Computed values

| crystal | symmetry | case | functional | result |
|---|---|---|---|---|
| MAX-phase GaV2C | - | -1% equibiaxial strain in (0001) | rev-vdW-DF2 | near-Fermi-level density of states (DOS, window half-width ≈ 0.2 eV) 0.585 states/eV per atom |
| Pt3W | R-3m, no. 166 | - | optB88-vdW | near-Fermi-level density of states (DOS, window half-width ≈ 0.2 eV) 0.805 states/eV per atom |
| Ni3Pd2PtCo4 | P4mm, no. 99 | under 20 GPa pressure | PBEsol | near-Fermi-level density of states (DOS, window half-width ≈ 0.2 eV) 1.234 states/eV per atom; spin polarization near the Fermi level -67.93 %; largest atomic spin magnetic moment 1.788 Bohr magnetons |
| AlB2-type NbB2 | - | - | MS2 | near-Fermi-level density of states (DOS, window half-width ≈ 0.2 eV) 0.343 states/eV per atom; mean carrier speed at the Fermi energy 8.434 10⁵ m/s |
| MoNb7 | P4/mmm, no. 123 | +1.5% equibiaxial strain in (110) | r2SCAN | near-Fermi-level density of states (DOS, window half-width ≈ 0.2 eV) 1.269 states/eV per atom; direction-averaged in-plane stress σip (positive for tension) 1.831 GPa |
| Zn2Ir2La | I4/mmm, no. 139 | - | HSE06 | near-Fermi-level density of states (DOS, window half-width ≈ 0.2 eV) 0.310 states/eV per atom; polycrystalline shear modulus in the Voigt-Reuss-Hill approximation 35.78 GPa; VRH-averaged elastic modulus E 97.42 GPa; second-order elastic constant C11 182.1 GPa; second-order elastic constant C12 79.76 GPa; second-order elastic constant C13 85.52 GPa |
| Pb2Ba3Si2 | Immm, no. 71 | fixed Ba3Ge2Si2 cell | PBEsol | near-Fermi-level density of states (DOS, window half-width ≈ 0.2 eV) 0.640 states/eV per atom |
| BiTaMg | P4/nmm, no. 129 | fixed MgHfBi cell | PBEsol | near-Fermi-level density of states (DOS, window half-width ≈ 0.2 eV) 0.796 states/eV per atom; second-order elastic constant C11 66.10 GPa; second-order elastic constant C12 87.36 GPa; second-order elastic constant C13 27.48 GPa; second-order elastic constant C33 68.05 GPa; second-order elastic constant C44 10.33 GPa |
| BaRuPF | P4/nmm | - | HSEsol | near-Fermi-level density of states (DOS, window half-width ≈ 0.2 eV) 0.129 states/eV per atom |
| Mg4PdPt2 | R-3m | - | HISS | near-Fermi-level density of states (DOS, window half-width ≈ 0.2 eV) 0.262 states/eV per atom |
| PbAg2BaSSe3 | Cm, no. 8 | - | r²SCAN-L | near-Fermi-level density of states (DOS, window half-width ≈ 0.2 eV) 0.583 states/eV per atom |
| Zn4Sr3Si2 | C2/m, no. 12 | - | SG4 | near-Fermi-level density of states (DOS, window half-width ≈ 0.2 eV) 0.479 states/eV per atom |
| Al2CoPd6 | Fmmm, no. 69 | - | PBEsol+SOC | near-Fermi-level density of states (DOS, window half-width ≈ 0.2 eV) 0.872 states/eV per atom; largest atomic spin magnetic moment 1.800 Bohr magnetons; highest atom-resolved orbital moment mL in absolute value 0.189 Bohr magnetons |
| VB3 | R-3m, no. 166 | uniaxial strain ε = +1.6% along [1-100] | MGGAC | near-Fermi-level density of states (DOS, window half-width ≈ 0.2 eV) 0.160 states/eV per atom |
| NiCuF6 | R-3 | - | LDA | near-Fermi-level density of states (DOS, window half-width ≈ 0.2 eV) 0.531 states/eV per atom; spin polarization near the Fermi level -92.65 %; largest atomic spin magnetic moment 0.626 Bohr magnetons |
| BiSn2Zn2AsSb2 | P1, no. 1 | uniaxial strain ε = +1.2% along [001] | PBEsol | near-Fermi-level density of states (DOS, window half-width ≈ 0.2 eV) 0.047 states/eV per atom; strain energy 0.800 meV atom⁻¹; uniaxial tensile stress (negative in compression) 0.742 GPa |